Calculated properties

With r²SCAN, we obtain for the F_O defect (2-fold site) in Ba₅O₁₄V₅ [P3̄m1, No. 164] (1 in every 14 substituted) a DOS near E_F (about ±0.4 eV) of 0.305 states/eV per atom, a spin polarization near E_F of 97.79 %, a M_tot per cell of 8 μ_B and a largest single-site spin moment (m_max) of 1.784 μ_B.